Formula & Space group & Case & Functional & Result \\
\hline
Mg$_2$YAg & - & slab model of the (110) surface, ca. 7 Å thick & optPBE-vdW & work function Φ 3.7 eV \\
YNb$_2$Ru$_3$ & P4/mmm, #123 & - & r²SCAN & unit-cell edge length a 3.163 Å; unit cell dimension c 10.36 Å; ρ 9.260 g/cm³; mean nearest-neighbour (NN) spacing 2.734 Å; minimum nearest-neighbour distance 2.633 Å \\